DFT results

Formula	Space group	System	observed	Theory	Result
trigonal Fr3HF2	P-3m1	-	-	DFT-HSE06	energy of formation -1.76 eV/atom
PbSnSe3	P4/mbm	-	-	MACE-MPA-0 (machine-learned potential)	volume 28.6 Å³/atom
orthorhombic Ga4AlB3P8	Pmm2	-	-	DFT-r2SCAN	hole mass (harmonic mean over directions) 0.272 m_e
M-carbon (C)	-	-	C (phase not stated): density 2266 kg/m³	DFT-r2SCAN	lattice constant a 9.170 Å; lattice constant b 2.518 Å; lattice constant c 4.138 Å; density 3.366 g/cm³; mean distance to the nearest neighbour 1.522 Å; β of the conventional cell 97.02 °
tetragonal IrPd5Si3	I-4m2	-	-	DFT-HSE06	density of states within about 0.2 eV of the Fermi level 0.246 states/eV per atom; shear modulus (Hill average) 66.64 GPa; Young's modulus (Hill average) 179.0 GPa; elastic constant C11 284.1 GPa; elastic constant C12 173.1 GPa; elastic constant C13 117.4 GPa
orthorhombic FeRu3Al12	Amm2	-	-	DFT-HSE06	calculated band gap 0.45 eV
rhombohedral Sc2Fe3Ir	R-3m	120° magnetic order	-	DFT (LDA)	net moment 0.00 μB/atom
orthorhombic SrPdPt2O6	Cmmm	-	-	MACE-MPA-0 (machine-learned potential)	lowest optical phonon at the zone centre (negative if imaginary) 99.70 cm⁻¹